{"formula": "arsenopyrite-type RuSbTe", "xc": "PET-OMat-S+D3(BJ) (machine-learned potential)", "atomic volume [Å^3/atom]": 21.9}